Calculated properties

When the gas-phase electron-impact dissociative ionization e + SbOF3 → SbF3⁺ + O + 2e is calculated with ωB97M-V//ωB97X-D3(BJ) (remark: not checked against measurements), the thermochemical threshold at 0 K is 13.77 eV.
We ran r2SCAN ΔSCF on rhenium replacing aluminum in wurtzite AlN (charge 0, atom: Al with 4 N at 1.89 to 1.95 Å, 4.5 Å from the defect) (remark: such values missed their lab check, which had only other elements) and found that its Al 2p core-level binding energy shift from the defect-free crystal is 0.27 eV, its initial-state term of ΔEB(Al 2p) (defective minus perfect crystal) is 0.33 eV and its final-state contribution to the Al 2p core-level shift relative to the perfect crystal is -0.06 eV.
When Ru(hcp)(0001) / a-W5Si3, about 10 Å, melt-quenched / Ru(hcp)(0001) (min. energy over 3 small samples, stack read from bottom to top, orientation relationship: close-packed rows parallel) is calculated with GGA-PBEsol (remark: the same calculation in r2SCAN missed its lab check; a learned potential made the glass), the minimum rigid work of separation over all cuts is 5.13 J/m2, the relaxed work of separation at the weakest unrelaxed cut is 4.13 J/m2, the rigid work of separation between the lower Ru and the W5Si3 is 5.54 J/m2 and the rigid W_sep between the W5Si3 and the upper Ru is 5.46 J/m2.
We ran r2SCAN-D4//ωB97X-D3(BJ) on the gas-phase ligand-exchange reaction Hf(CH3O)4 + AlH3 → HfH(CH3O)3 + AlH2(CH3O) (remark: not checked against measurements) and found that its relative enthalpy ΔH of the singlet TS in step 2 of 2 at 298 K (separated reactants as zero) is -94.5 kJ mol⁻¹.
When an Al atom (bonded to 4 O at 1.74 to 1.80 Å; 1.9 Å into the amorphous Al2O3 from the interface) in a stack of amorphous Al2O3 on amorphous InGaZnO4 is calculated with r2SCAN ΔSCF on HSE06 geometries (remark: atoms' shifts narrowly missed their lab check; one small model of the interface; the frozen core made Al's shifts 12% off in test molecules), the core-level shift (CLS) of Al 2p from its mean binding energy at interior sites of the amorphous Al2O3 is 0.01 eV.
We ran GGA-PBEsol on Sb_3 on low-temperature (α) cristobalite SiO2(101), 4.9 F·nm⁻² (without surface reaction) (remark: the same calculation in r2SCAN+rVV10 missed its lab check) and found that its energy of the heaped or upright form less the flat-lying form is 0.00 eV.
We ran r2SCAN ΔSCF on r2SCAN+rVV10 geometries on a C atom (bonded to 2 H and 2 C) of intact adsorbed EtCOOH on NiAl(110) (clean surface) (adsorbed at an areal density of 1.08/nm²) (remark: its lab check passed, but had no case like this; the hole is probably overscreened in this small cell; a charge-transfer final state, so the main line may lie higher) and found that its BE(C 1s) relative to the Fermi edge with single-line experimental calibration is 286.40 eV.
We ran PW6B95-D3(BJ)//ωB97X-D3(BJ) on the reactant complex of the gas-phase protolysis TiF4 + HN(CH3)2 → Ti(N(CH3)2)F3 + HF (singlet) (remark: not checked against measurements) and found that its enthalpy at 298 K with respect to the infinitely separated reactants is -89.7 kJ mol⁻¹.
When one H2 molecule in amorphous SiN:H network in which H makes up 20% of the atoms (Si44N62H26 cell) (passing through a ring of 8 Si and 8 N at one periodic cell's bottleneck, centred 1.86 Å from the nearest atom of the undisturbed structure, closest contact 1.91 Å between H of the gas and N of the glass) is calculated with r2SCAN+rVV10 (remark: not checked against measurements; the glass is a bond-switching model), the permeation activation energy EP (maximum along the most favorable pathway through the glass, measured from the free gas) is 0.92 eV, the activation energy for diffusion, from the most stable site to the top of the easiest path through the glass is 0.90 eV and the ΔZPE (permeation barrier) is 0.16 eV.
When the gas-phase reaction SiHFClBr⁻ → SiFClBr⁻ + H is calculated with ωB97M-V//ωB97X-D3(BJ) (remark: not checked against measurements), the E_diss at 0 K is 1.43 eV.
When the reaction Sn (adatom) + Ge (top layer) → Sn (top layer) + Ge (adatom) (an adatom's exchange into the top layer) on clean (001) surface of germanium with 2×1 periodicity (periodic surface cell, 2.56 nm²) is calculated with RPBE//r2SCAN+rVV10 (remark: not checked against measurements; its electronic state is in doubt), the activation energy is 0.62 eV and the activation energy of the reverse reaction is 0.30 eV.
We ran r²SCAN on an O atom (bonded to 2 In, 1 Ga and 1 Zn; 3.99 Å from the defect) at an O vacancy holding one H (charge +1; as H on metal; the missing O was bonded to 1 In and 3 Zn; nearest metals Zn at 1.9 Å, Zn at 1.9 Å, Zn at 1.9 Å, In at 2.4 Å and Zn at 3.4 Å) in a-In–Ga–Zn–O with cation ratio In:Ga:Zn = 1:1:4 (remark: not checked against measurements; a learned potential made the glass; without the cell's charged background, about 0.2 eV higher per unit of positive charge; with the core hole its sign may differ) and found that its ΔEB(O 1s, initial state) with respect to the pristine-film O average is -0.25 eV and its initial-state contribution to the O 1s binding energy shift, referenced to the same atom with no defect present is 0.03 eV.
We ran r2SCAN+rVV10 on a metal-ferroelectric-metal stack of (001)-oriented P4mm PbTiO3 and Pt(001) electrodes at zero bias (17 cation planes thick, ending in TiO2, at -2% biaxial strain, fcc Pt strained to fit the film, abrupt single-domain model, planes counted from the interface that the polarization points away from) (remark: not checked against measurements) and found that its out-of-plane polar cation–anion displacement δz in cation plane 7 is 0.46 angstrom, its out-of-plane polar cation–anion displacement δz in cation plane 8 is 0.65 angstrom, its out-of-plane polar cation–anion displacement δz in cation plane 9 is 0.46 angstrom, its out-of-plane polar cation–anion displacement δz in cation plane 10 is 0.65 angstrom, its out-of-plane polar cation–anion displacement δz in cation plane 11 is 0.46 angstrom and its out-of-plane polar cation–anion displacement δz in cation plane 12 is 0.66 angstrom.
When SiMe3Cl adsorbed on hydroxylated rutile SnO2(110), with 4.7 terminal OH and 4.7 bridging OH per nm² (intact molecule, surface coverage 0.78 nm^-2) is calculated with r2SCAN+rVV10 (remark: not checked against measurements; depends on the slab's thickness), the adsorbate binding energy Eb (more negative = stronger binding) is -0.48 eV.
We ran r²SCAN on an O atom (neighbours Zn at 2.05 Å (which has 4 O), In at 2.14 Å (3 O), In at 2.20 Å (6 O), In at 2.36 Å (6 O); 4.83 Å from the defect) at an O vacancy holding one H (charge 0; as H on metal; the missing O was bonded to 4 Zn; nearest metals Zn at 1.7 Å, Zn at 1.8 Å, Zn at 2.3 Å, Zn at 3.2 Å and Zn at 3.4 Å) in amorphous In-Zn oxide (In:Zn = 1:2) (remark: not checked against measurements; a learned potential made the glass; this form is never the stable one in HSE06) and found that its ¹⁷O a_iso is -43.0 MHz, its smallest-magnitude ¹⁷O A-tensor principal component is -28.1 MHz, its ¹⁷O hyperfine coupling Ayy (intermediate-magnitude principal value) is -28.5 MHz and its ¹⁷O hyperfine tensor eigenvalue of greatest magnitude is -72.4 MHz.
We ran RPBE on r2SCAN geometries on interstitial magnesium diffusion in hexagonal WC [P-6m2, #187] (remark: not checked against measurements) and found that its barrier to migration parallel to the (001) plane is 2.68 eV, its upper-bound activation energy for migration in three dimensions is 4.45 eV and its solution energy at the highest saddle point, relative to bulk Mg is 11.60 eV.